Task: estimate the TASK on r2SCAN+rVV10 geometries result for γ-InSe in space group R3m with P on 3.12% of its Se sites, N(P) = 5.3×10²⁰ cm⁻³ (bulk layered, fixed cell of the undoped crystal (r2SCAN+rVV10), periodic neutral dopants, lower-half site (along z) with 3 In nearest neighbors, 3m site, SOC excluded) (remark: the same calculation in HSE06 missed its lab check; another form is close in energy, and other methods may prefer it).
Answer: calculated ΔE_g (undoped host, same hole density, jellium background) 0.018 eV, absorption-edge blueshift for the pristine host with as many holes and a uniform compensating background 0.624 eV, optical effective mass for the same hole doping modelled by a uniform neutralising background instead of dopants 0.581 m_e and unscreened plasma frequency ħω_p (undoped host, same hole density, compensating jellium) 1.12 eV